DFT results

Crystal  Symmetry  Case  Method  Remark  Result
bare alpha-MoO$_3$(010)  -  ligand transfer O* + TaF5 → O-TaF4* + F*, which hands F to a top Mo atom (originally bonded to 6 O), in-plane supercell area: 1.29 nm2  r²SCAN+rVV10  not checked against measurements; the slab may be too thin  pre-reaction adsorption energy, negative for a bound state -0.80 eV; E$_{rxn}$ at the lowest-energy site found, separated reactants → product -0.29 eV
ZrB2  P6/mmm  interstitial Mg  r2SCAN  not checked against measurements; may not be converged with the cell's size; it pushes an atom of B off its site  solution energy of Mg relative to bulk Mg 10.14 eV
wurtzite aluminum nitride  -  Li$_\text{Al}$–Ti$_\text{Al}$ center, charge -2, spin 1/2, about Cs symmetry, nucleus: Ti with 4 N at 1.86 to 2.16 Å, part of the defect and with the most spin  HSE06  -  site spin magnetisation (Voronoi-cell integration) 0.883 electrons; site-projected net spin of s character (PAW sphere) 0.006 electrons; atomic p spin population ρ$_p$ (PAW sphere) 0.006 electrons; N$_d$↑ − N$_d$↓ in the atom's PAW sphere 0.826 electrons
amorphous SiO$_2$ with 4.1 F atoms/nm²  -  F atom (bonded to Hf; one of 4 alike) of intact adsorbed HfF4, surface concentration Γ = 0.69 nm⁻²  PBEsol ΔSCF on r²SCAN+rVV10 geometries  not checked against measurements; one small patch, and a learned potential made the glass; the surface is metastable, as it has a lower form  F 1s binding energy shift relative to F bonded to Hf in gas-phase HfF$_4$ -1.71 eV
H-capped diamond(111), each top C atom bonded to exactly one H  -  ordered monolayer of the alkene C12H7F17 (C-H* + R-CH=CH2 → C-CH2CH2R*, R = 1H,1H,2H,2H-perfluorodecyl), coverage 2.61 molecules nm⁻², 1 per surface cell  BEEF-vdW on rev-vdW-DF2 geometries  this kind of calculation missed its lab check; such changes were mostly too negative  surface-dipole contribution to the work function change on coating (vacuum-level step, no band bending) 0.30 eV
the reaction 1/2 [ScCl3]2(g) + 5/2 SiH3CH3(g) → ScSi(s) + 3/2 SiCl2(g) + 5/2 H2(g) + 5/2 CH4(g)  -  -  ωB97M-V with measured sublimation enthalpies and rev-vdW-DF2's formation energy of the solid  this method missed its lab check  ΔH$_{rxn}$(298 K) 2.55 eV
Pt diffusion along the coincidence interface of Rh(111) with Al-terminated α-Al2O3(0001)  -  matched at 3:1 surface cells, rotated by 30°, Al2O3 strained by -2.2% and -2.2%  r2SCAN  this method missed its lab check; an idealized interface; the cell's two interfaces act on each other across the thin layer  Q = E$_f$ + E$_m$ along [-101] (E$_f$ = 0 if no defect must form) 2.64 eV; Q = E$_f$ + E$_m$ along [1-21] (E$_f$ = 0 if no defect must form) 2.64 eV; activation energy difference relative to bulk diffusion, along the easiest direction -0.97 eV; lowest grain-boundary diffusion activation energy relative to bulk, including the segregation energy -0.95 eV
cubic iridium  Fm-3m, cubic  Sc diffusion by exchange with a vacancy, substitutional on the Ir site, paired with V_Ir  r2SCAN  -  Bader charge of Sc in the lowest-energy configuration 1.63 e; magnetic moment of the scandium atom in the minimum-energy configuration 0 μB; relaxation volume Ω$_{rel}$ of the lowest-energy state -1.7 Å³; nearest scandium-iridium separation in the lowest-energy state 2.69 angstrom
Ge(100)-2×1 surface saturated with H–Ge–Ge–SH dimers, all oriented the same way within a row  -  W atom (in F5W; bonded to 5 F, and to S of the surface) of the adsorbed product of the step S-H* + WF6 → S-WF5* + HF, surface concentration Γ = 0.78 nm⁻²  HSE06 ΔSCF on r²SCAN+rVV10 geometries  its lab check passed, but had no case like this; its calibration, in a metal, may not carry over; the product may have lower forms; less sure, as electrons probably drifted into a level that the hole pulls down; functionals disagree widely; less sure for a transition metal in a compound  W 4f7/2 BE (vs. E$_{vac}$ of the adsorbate-free surface, one-point calibration to experiment) 40.88 eV
a-InGaO (In:Ga = 1:2)  -  108 O atoms, sample 4, generated by quenching, no defect introduced  r2SCAN  such values missed their lab check; a learned potential made the glass  average absolute nuclear quadrupole coupling constant C_Q of ¹⁷O across all sites 4.50 MHz; site-averaged magnitude of the ¹⁷O NMR quadrupolar coupling C_Q (79 sites with 3 metal atoms in the first coordination shell) 5.15 MHz; site-averaged magnitude of the ¹⁷O NMR quadrupolar coupling C_Q (27 sites with 4 metal atoms in the first coordination shell) 2.51 MHz
Zn$_2$SnO$_4$ (P$_{4122}$) with 12.5% of the Sn sites occupied by W (1.5×10²¹ cm⁻³)  -  periodically repeated neutral dopants, lattice constants fixed at the undoped r2SCAN values, no SOC  LAK on r²SCAN geometries  not checked against measurements; one dopant per cell can't show mixed charge states; dopant states pin the Fermi level, so the carrier count is an estimate  free electrons per dopant 0.08
a-InZnO (In:Zn = 1:5)  -  O atom (bonded to 4 Zn at 1.92 to 1.99 Å), sample 5, generated by quenching, no defect introduced  HSE06 on r²SCAN geometries  such values missed their lab check; a learned potential made the glass  oxygen-17 quadrupolar coupling C_Q -1.45 MHz
one bromine atom introduced into the amorphous TiSi structure  -  avg. over cells, w/o ZPE  r2SCAN  not checked against measurements; a saddle's energy may be too low, if the glass itself settled; an unconverged hop may be higher; the chain of hops may not join up in DFT; for H in metallic glasses such barriers are mostly above the measured ones; a learned potential made the glass  activation energy for permeation per atom relative to Br$_2$ gas 3.45 eV
ferroelectric Pca2_1 Hf$_{0.5}$Zr$_{0.5}$O$_2$(001) film sandwiched between W(110) electrodes under short-circuit conditions  -  8-cation-layer monodomain film, cation-ordered, biaxially strained by +2%, sharp interfaces, bcc W electrodes strained to the film lattice, P referenced to cubic fluorite  PBEsol on r²SCAN+rVV10 geometries  not checked against measurements  through-thickness electric field in the film (positive along P, negative against it) 3.4 MV/cm
wurtzite gallium nitride  -  Fe$_\text{Ga}$–Li$_\text{i}$ center, charge +1, spin 5/2, about Cs symmetry, nucleus: Ga with 4 N at 1.94 to 1.95 Å, 3.19 Å from the atom with the most spin, mean of 2 alike, the higher in isotropic coupling's size of 2 such  DD-PBE0 on HSE06 geometries  -  ⁶⁹Ga quadrupolar coupling constant C$_Q$ -2.94 MHz; site spin magnetisation (Voronoi-cell integration) 0.010 electrons
amorphous InGaZnO$_4$ surface model (OH coverage = 6.9 nm⁻²)  -  band of the Ga-O stretch of OH bonded to Ga (the lower in wavenumber of 2 such; one mode per cell) at the reacting site after the step O-H* + O-AlMe2* → (O)2AlMe* + CH4 (earlier: AlMe3 monomer binds at O-H and loses Me as CH4), slab model with a cell area of 1.2 nm²  PBEsol  one small patch, and a learned potential made the glass; another conformer than in r2SCAN+rVV10; the product may have lower forms  mean internuclear distance r of the bonds taking part in the stretch 1.826 angstrom
hydroxylated m-ZrO$_2$(-111), 2.3 terminal OH, 2.3 bridging OH and 2.3 H$_2$O nm⁻²  -  etch step *Zr + *OH + HF(g) + H2O(g) → *Zr-F + H2O(g) + H2O(g) (HF turning OH into H2O, with H2O as the proton's relay), lateral cell size: 1.33 nm²  r²SCAN+rVV10  -  zero-point correction ΔE$_{ZPE}$ to the adsorption energy of the co-adsorbed reactant pair 0.14 eV; zero-point correction ΔE$_{ZPE}$ to the energy of reaction from isolated reactants to isolated products -0.01 eV
cubic nickel disilicide  Fm-3m, cubic  randomly distributed F_Si substitutional defects, defect-to-lattice-site ratio 5.8:100, corresponding to 9% of the silicon positions  PBEsol  many defects may have changed form on relaxing; not fully relaxed  density of states at the Fermi level 0.25 states/(eV atom)
gas-phase dissociation CoCp(C2Me2)(CO) → Co(C2Me2)(CO) + Cp  -  C2Me2: 2-butyne  ωB97M-V//ωB97X-D3(BJ)  not checked against measurements; the double hybrid and the other functionals disagree  dissociation energy at 0 K 2.96 eV
diffusion of the interstitial O along the coincidence interface of Al-terminated θ-CuAl2(001) with O-terminated α-quartz SiO2(0001)  -  domain-matched at 3:5 surface unit cells, 15° twist, SiO$_2$ carrying strains of 3.5% and -0.4%  r2SCAN  this method missed its lab check; an idealized interface  segregation energy of the defect from the CuAl$_2$ lattice interior (negative = trapped at the boundary) -1.08 eV
a-InGaO (In:Ga = 1:1)  -  Ga atom (bonded to 4 O; 1.75 Å from the defect) at an O vacancy (charge +2; the missing O was bonded to 1 In and 2 Ga; nearest metals Ga at 1.7 Å, Ga at 1.8 Å, In at 2.1 Å, Ga at 2.9 Å and Ga at 3.2 Å)  r2SCAN  such values missed their lab check; a learned potential made the glass; includes a lasting rearrangement of the glass  quadrupole interaction constant C_Q of the ⁷¹Ga nucleus 17.1 MHz; electric field gradient asymmetry parameter 0.38
H transfer to the surface (SiH$_2$Cl$_2$* → SiHCl$_2$* + H*) on the Si-terminated Mo$_3$Si(110) slab with a preadsorbed I layer of 5.9 atoms nm⁻²  -  periodic surface cell of 1.35 square nanometres  optB88-vdW//rev-vdW-DF2  not checked against measurements; an adsorbed state may be short-lived  reaction energy E$_{rxn}$, non-interacting separate adsorbates 1.09 eV
ordered Hf$_{0.5}$Zr$_{0.5}$O$_2$  Pc, monoclinic  Y$_\text{Hf}$–H$_\text{i}$ center, ordered alloy, ground-state structure in each charge state  HSE06  the supercell may bias an open shell's anisotropy; not checked against measurements  dE_f/dε_∥ ((001) biaxial strain, tension positive, charge state +1, E$_F$ = E$_{VBM}$) -148 meV/%; strain derivative of the defect formation energy under uniaxial tension along [100], charge state +1, Fermi level at the VBM -28 meV/%
amorphous In-Ga-Zn oxide (In:Ga:Zn = 10:1:1)  -  In atom (bonded to 5 O at 2.09 to 2.22 Å), defect-free, quenched sample 7  HSE06 on r²SCAN geometries  such values missed their lab check, which had only other elements; a learned potential made the glass  C_Q(¹¹⁵In) -220 MHz
hexagonal palladium silicide  P-62m, hexagonal  Cr dissolved, chemical-potential range limited by precipitation of the pure elements or by vacancies forming spontaneously, without other compounds as competing phases  optB86b-vdW on r²SCAN geometries  the same calculation in r2SCAN missed its lab check  activation energy for Pd-vacancy-mediated diffusion at equilibrium under Pd-rich conditions, referenced to the most stable site 3.64 eV; activation energy for Pd-vacancy-mediated diffusion at equilibrium under Si-rich conditions, referenced to the most stable site 1.74 eV
crystalline SnF$_4$  I4/mmm  etch reaction SnF4(s) + 2 Htfac(g) → SnF2(tfac)2(g) + 2 HF(g) (tfac = trifluoroacetylacetonate)  ωB97M-V//r²SCAN+rVV10  only r2SCAN+rVV10 has a lab check's verdict  overall reaction energy, normalized per atom removed 1.00 eV
substitutional W on an Zn site with added H near the amorphous HfO$_2$/amorphous InGaZn$_4$O$_7$ interface  -  d$_{int}$ = 2.7 Å (in a-InGaZn$_4$O$_7$, from interface #1)  HSE06  one site in one model; its depth differs with its charge  net spin polarization N↑ − N↓ in charge state +4 1 μB; peak single-atom spin from Hirshfeld population analysis, on W, in the +4 charge state 0.72 μB
H:Si(001)-2×1  -  neutral In atom on Si's site, computational cell spanning 2.36 nm^2  r²SCAN+rVV10  this method missed its lab check  segregation energy from the ninth atomic layer to the top atomic layer (negative if favourable) -0.28 eV; E$_{seg}$(9→2), negative if favourable -0.20 eV; segregation energy, ninth to third atomic layer between the dimer rows, negative values favorable -0.40 eV; energy to move the atom from the ninth to the third atomic layer below a dimer row, negative if favourable 0.17 eV; E$_{seg}$ from layer 9 to layer 4 between dimer rows, negative if favourable -0.23 eV; E$_{seg}$ from layer 9 to layer 4 under a dimer row, negative if favourable 0.24 eV
near-interface Ga vacancy in a pseudomorphic Al$_{0.25}$Ga$_{0.75}$N/GaN(0001) heterostructure  -  1.0 Å deep in Al$_{0.25}$Ga$_{0.75}$N, from interface 2 (N-polar (000-1) GaN against Al$_{0.25}$Ga$_{0.75}$N), 4-fold N coordinated  TASK  one site in one model; one charge is only metastable; a broken-symmetry spin state; the same calculation in HSE06 missed its lab check  trap energy E$_T$ − E$_V$ for the +1/0 transition, with respect to the GaN valence band -0.01 eV
cubic tungsten  Im-3m, cubic  substitutional Mg on the W site at the 1/2⟨111⟩ 71° mixed dislocation, b = 1/2⟨111⟩, line direction ⟨111⟩, slip plane (110), defect spacing of 8.2 Å along the line  PBEsol  the same calculation in r2SCAN missed its lab check  binding energy to the dislocation (positive = attractive) 0.61 eV
interfacial Zr at coincident Ru(0001)/TaN(0001) (WC type, Ta-terminated)  -  one impurity atom per 1.01 nm², near-coincidence match of 16:13 surface cells, in-plane rotation 13.9°, misfit accommodated by straining TaN 2.2% and 2.2%  r2SCAN  not checked against measurements; an idealized interface, with no sites tried inside the TaN  E$_{seg}$ at the most favorable segregation site, relative to a substitutional site in bulk Ru (negative if bound) -0.35 eV
reaction Ti(CH3)Cl3* → TiCl3* + CH3* on Si-terminated C54-TiSi2(111) precovered with 8.8 CH3 per nm²  -  periodic surface cell of 1.36 square nanometres  rev-vdW-DF2  this method missed its lab check on clean surfaces' barriers; the surface itself rearranges; the layer rearranges into a higher form than its reference, and a lower one may exist; may include a further rebuilding of the surface; only an estimate, as no saddle converged; it binds differently on the clean surface  difference in gas-referenced transition-state energy between the covered and clean surfaces (covered − clean) 2.87 eV